With HSE06 on r²SCAN+rVV10 geometries, we obtain for a 4-layer stack of BN in Ab Bc Cb Bc stacking (sites lettered from the bottom, anions in capitals) (remark: not checked against measurements) a K-point valence band edge referenced to the upper vacuum level of -6.510 eV, a layer 1 character of the valence-band maximum (bottom layer = 1) of 100 %, a layer 2 character of the valence-band maximum (bottom layer = 1) of 0.00 %, a layer 3 character of the valence-band maximum (bottom layer = 1) of 0.00 %, a layer 4 character of the valence-band maximum (bottom layer = 1) of 0.00 % and a conduction band minimum at M relative to the top vacuum level of -1.017 eV.
Calculations on an antiparallel bilayer of WSe2 in AbA CbC stacking (sites lettered from the bottom, anions in capitals) with rev-vdW-DF2 with spin-orbit coupling (remark: not checked against measurements) yield a K-point valence band edge referenced to the upper vacuum level of -5.086 eV, a layer 1 character of the valence-band maximum (bottom layer = 1) of 50 %, a layer 2 character of the valence-band maximum (bottom layer = 1) of 50 %, a conduction band edge Ec at 0.56 of the Γ–K distance from the zone center, relative to the vacuum level on the upper side of -3.903 eV, a layer-resolved CBM weight (layer 1, numbered bottom to top) of 50 % and a layer-resolved CBM weight (layer 2, numbered bottom to top) of 50 %.
With DFT (LDA), we obtain for AbA-BcB-CaC-BcB stacked 4L MoS2 (sites lettered from the bottom, anions in capitals) (remark: not checked against measurements) an E_VBM − E_vac (top side) of -5.397 eV and an E_CBM − E_vac (top side) of -4.557 eV.
Calculations on few-layer WS2 (N = 4) with AbA BaB AbA BaB stacking order (sites lettered from the bottom, anions in capitals) with DFT (LDA) (remark: not checked against measurements) yield an E_VBM − E_vac (top side) of -5.326 eV and an E_CBM − E_vac (top side) of -4.339 eV.
Calculations on an α-In2Se3 vdW bilayer stacked AcBbA BcCaB with fourfold coordination in the two inner cation planes (under a vertical pressure of 8 GPa, sites lettered from the bottom, anions in capitals) with rev-vdW-DF2 (remark: not checked against measurements; a layer's own planes slip at some shifts, so it may keep its form only by symmetry; the stacking is a saddle in r2SCAN+rVV10 once the layers' own planes may shear) yield an E_VBM − E_vac (top side) of -6.628 eV and an E_CBM − E_vac (top side) of -6.096 eV.